Calculated properties

- aqueous conversion of [Cu(NH3)(H2O)2]⁺ (distorted T-shaped, singlet) to [Cu(NH3)(H2O)3]⁺ (tetrahedral, singlet), balanced with H2O(l): LC-ωPBE-D3(BJ)/SMD//B3LYP-D4 with no outer waters (remark: not checked against measurements) standard Gibbs energy change at 25 °C 14.2 kJ/mol
- aqueous conversion of [Pb(C3H4N2)(OH)(H2O)2]⁺ (seesaw, singlet, ligand bound by 1 ring N, protonated at ring N) to [Pb(C3H4N2)(OH)]⁺ (bent, singlet, ligand bound by 1 ring N, protonated at ring N), balanced by liquid water; ligand, in any protonation state: imidazole: r2SCAN-D4/SMD//B3LYP-D4 with no outer waters (remark: not checked against measurements) standard Gibbs energy change at 25 °C 11.2 kJ/mol
- aqueous conversion of [Fe(C2H8N2)(H2O)4]²⁺ (octahedral, quintet, ligand bound by 2 amine N) to [Fe(C2H8N2)(H2O)3]²⁺ (trigonal bipyramidal, quintet, ligand bound by 2 amine N), balanced by liquid water; ligand, in any protonation state: ethylenediamine: PBE0-D3(BJ)/SMD//B3LYP-D4 with no outer waters (remark: not checked against measurements) standard Gibbs energy change at 25 °C 12.2 kJ/mol
- aqueous conversion of [Ga(C2H3O2)2(H2O)4]⁺ (octahedral, singlet, ligand bound by 2 carboxyl O) to [Ga(C2H3O2)2(H2O)3]⁺ (octahedral, singlet, ligand bound by 3 carboxyl O), balanced by liquid water; ligand, in any protonation state: acetate: PBE0-D3(BJ)/SMD//B3LYP-D4 with no outer waters (remark: not checked against measurements) standard Gibbs energy change at 25 °C 6.8 kJ/mol
- the aqueous conversion of [Ge(HO2)2(OH)2(H2O)] (trigonal bipyramidal, singlet, ligand bound by 2 O, protonated at O ×2) to [Ge(HO2)2(OH)2] (tetrahedral, singlet, ligand bound by 2 O, protonated at O ×2), balanced by liquid water; ligand, in any protonation state: peroxide: ωB97M-V/SMD//B3LYP-D4 with no outer waters (remark: not checked against measurements) standard Gibbs energy change at 25 °C -9.3 kJ/mol
- aqueous conversion of [CeCl2(OH)(H2O)5] (dodecahedral, doublet) to [CeCl2(OH)(H2O)3] (octahedral, doublet), balanced with H2O(l): ωB97M-V/SMD//B3LYP-D4 with no outer waters (remark: not checked against measurements) standard Gibbs energy change at 25 °C 6.0 kJ/mol
- aqueous conversion of [VO2Cl2]⁻ (tetrahedral, singlet) to [VO2Cl2(H2O)]⁻ (trigonal bipyramidal, singlet), balanced with H2O(l): LC-ωPBE-D3(BJ)/SMD//B3LYP-D4 with no outer waters (remark: not checked against measurements) standard Gibbs energy change at 25 °C 27.8 kJ/mol
- aqueous conversion of [GaF3(OH)(H2O)2]⁻ (octahedral, singlet) to [GaF3(OH)]⁻ (tetrahedral, singlet), balanced with H2O(l): ωB97M-V/SMD//B3LYP-D4 with no outer waters (remark: not checked against measurements) standard Gibbs energy change at 25 °C -35.0 kJ/mol
- the aqueous conversion of [Pt(C6H5N3)(OH)(H2O)2]⁺ (square planar, singlet, ligand bound by 1 ring N, protonated at ring N) to [Pt(C6H4N3)(H2O)3]⁺ (square planar, singlet, ligand bound by 1 ring N), balanced by liquid water; ligand, in any protonation state: benzotriazole: ωB97M-V/SMD//B3LYP-D4 with 12 explicit outer waters and a learned potential's vibrations (remark: not checked against measurements; unsure by about 10 kJ/mol) standard Gibbs energy change at 25 °C 6.0 kJ/mol
- aqueous conversion of [Cu(C2H4NO2)2(H2O)] (square pyramidal, doublet, ligand bound by 2 amine N and 2 carboxyl O) to [Cu(C2H4NO2)2] (square planar, doublet, ligand bound by 2 amine N and 2 carboxyl O), balanced by liquid water; ligand, in any protonation state: glycinate: r2SCAN-D4/SMD//B3LYP-D4 with no outer waters (remark: not checked against measurements) standard Gibbs energy change at 25 °C 1.4 kJ/mol
- aqueous conversion of [Cd(C2H4NO2)(H2O)4]⁺ (octahedral, singlet, ligand bound by 1 amine N and 1 carboxyl O) to [Cd(C2H4NO2)(H2O)3]⁺ (trigonal bipyramidal, singlet, ligand bound by 1 amine N and 1 carboxyl O), balanced by liquid water; ligand, in any protonation state: glycinate: LC-ωPBE-D3(BJ)/SMD//B3LYP-D4 with no outer waters (remark: not checked against measurements) standard Gibbs energy change at 25 °C 2.8 kJ/mol
- the aqueous conversion of [Bi(H2O2)(OH)(H2O)4]²⁺ (distorted pentagonal pyramidal, singlet, ligand bound by 1 OH, protonated at O and coordinated O) to [Bi(HO2)(H2O)7]²⁺ (dodecahedral, singlet, ligand bound by 1 O, protonated at O), balanced by liquid water; ligand, in any protonation state: peroxide: PBE0-D3(BJ)/SMD//B3LYP-D4 with no outer waters (remark: not checked against measurements) standard Gibbs energy change at 25 °C 7.5 kJ/mol
- aqueous conversion of [Co(C6H5O7)(OH)(H2O)2]²⁻ (distorted octahedral, quartet, ligand bound by 1 alcohol OH and 2 carboxyl O, protonated at coordinated alcohol O) to [Co(C6H5O7)(OH)(H2O)]²⁻ (trigonal bipyramidal, quartet, ligand bound by 1 alcohol OH and 2 carboxyl O, protonated at coordinated alcohol O), balanced by liquid water; ligand, in any protonation state: citrate: ωB97M-V/SMD//B3LYP-D4 with no outer waters (remark: not checked against measurements) standard Gibbs energy change at 25 °C -7.5 kJ/mol
- aqueous conversion of [Zn(C3H4N2)2(H2O)4]²⁺ (octahedral, singlet, ligand bound by 2 ring N, protonated at ring N ×2) to [Zn(C3H4N2)2(H2O)3]²⁺ (trigonal bipyramidal, singlet, ligand bound by 2 ring N, protonated at ring N ×2), balanced by liquid water; ligand, in any protonation state: pyrazole: r2SCAN-D4/SMD//B3LYP-D4 with no outer waters (remark: not checked against measurements) standard Gibbs energy change at 25 °C 4.5 kJ/mol
- the aqueous conversion of [Cu(NO3)(H2O)5]⁺ (octahedral, doublet, ligand bound by 1 O) to [Cu(NO3)(H2O)4]⁺ (square pyramidal, doublet, ligand bound by 1 O), balanced by liquid water; ligand, in any protonation state: nitrate: PBE0-D3(BJ)/SMD//B3LYP-D4 with no outer waters (remark: not checked against measurements) standard Gibbs energy change at 25 °C 0.6 kJ/mol
- the aqueous conversion of [Sb(NO3)(OH)2(H2O)2] (distorted square pyramidal, singlet, ligand bound by 1 O) to [Sb(NO3)(OH)2(H2O)] (seesaw, singlet, ligand bound by 1 O), balanced by liquid water; ligand, in any protonation state: nitrate: ωB97M-V/SMD//B3LYP-D4 with no outer waters (remark: not checked against measurements) standard Gibbs energy change at 25 °C -21.4 kJ/mol
- aqueous conversion of [TiO(C2H2O4)(H2O)4]²⁺ (distorted octahedral, singlet, ligand bound by 1 carboxyl O, protonated at carboxyl O ×2) to [Ti(C2HO4)(OH)(H2O)3]²⁺ (octahedral, singlet, ligand bound by 2 carboxyl O, protonated at carboxyl O), balanced by liquid water; ligand, in any protonation state: oxalate: ωB97M-V/SMD//B3LYP-D4 with no outer waters (remark: not checked against measurements) standard Gibbs energy change at 25 °C 7.7 kJ/mol
- aqueous conversion of [Zn(C7H6N2)(OH)(H2O)2]⁺ (tetrahedral, singlet, ligand bound by 1 ring N, protonated at ring N) to [Zn(C7H5N2)(H2O)5]⁺ (octahedral, singlet, ligand bound by 1 ring N), balanced by liquid water; ligand, in any protonation state: benzimidazole: LC-ωPBE-D3(BJ)/SMD//B3LYP-D4 with no outer waters (remark: not checked against measurements) standard Gibbs energy change at 25 °C 38.5 kJ/mol
- aqueous conversion of [Ce(C2O4)2(H2O)4]⁻ (dodecahedral, doublet, ligand bound by 4 carboxyl O) to [Ce(C2O4)2(H2O)3]⁻ (capped octahedral, doublet, ligand bound by 4 carboxyl O), balanced by liquid water; ligand, in any protonation state: oxalate: PBE0-D3(BJ)/SMD//B3LYP-D4 with no outer waters (remark: not checked against measurements) standard Gibbs energy change at 25 °C -3.4 kJ/mol
- the aqueous conversion of [Cu(HO2)(OH)(H2O)3] (square pyramidal, doublet, ligand bound by 1 O, protonated at O) to [Cu(O2)(H2O)] (linear, doublet, ligand bound by 1 O), balanced by liquid water; ligand, in any protonation state: peroxide: ωB97M-V/SMD//B3LYP-D4 with no outer waters (remark: not checked against measurements) standard Gibbs energy change at 25 °C 1.7 kJ/mol
- aqueous conversion of [In(NH3)2(OH)(H2O)3]²⁺ (distorted octahedral, singlet) to [In(NH3)2(OH)(H2O)4]²⁺ (pentagonal bipyramidal, singlet), balanced with H2O(l): PBE0-D3(BJ)/SMD//B3LYP-D4 with no outer waters (remark: not checked against measurements) standard Gibbs energy change at 25 °C 25.4 kJ/mol
- aqueous conversion of [Cd(C3H4N2)(H2O)5]²⁺ (octahedral, singlet, ligand bound by 1 ring N, protonated at ring N) to [Cd(C3H4N2)(H2O)4]²⁺ (trigonal bipyramidal, singlet, ligand bound by 1 ring N, protonated at ring N), balanced by liquid water; ligand, in any protonation state: imidazole: PBE0-D3(BJ)/SMD//B3LYP-D4 with no outer waters (remark: not checked against measurements) standard Gibbs energy change at 25 °C 9.5 kJ/mol
- aqueous conversion of [In(NH3)2(H2O)4]³⁺ (octahedral, singlet) to [In(NH3)2(H2O)5]³⁺ (pentagonal bipyramidal, singlet), balanced with H2O(l): r2SCAN-D4/SMD//B3LYP-D4 with no outer waters (remark: not checked against measurements) standard Gibbs energy change at 25 °C 7.7 kJ/mol
- aqueous conversion of [In(H2P2O7)(H2O)5]⁺ (octahedral, singlet, ligand bound by 1 phosphoryl O, protonated at phosphoryl O ×2) to [In(H2P2O7)(H2O)4]⁺ (octahedral, singlet, ligand bound by 2 phosphoryl O, protonated at phosphoryl O ×2), balanced by liquid water; ligand, in any protonation state: pyrophosphate: ωB97M-V/SMD//B3LYP-D4 with no outer waters (remark: not checked against measurements) standard Gibbs energy change at 25 °C -10.9 kJ/mol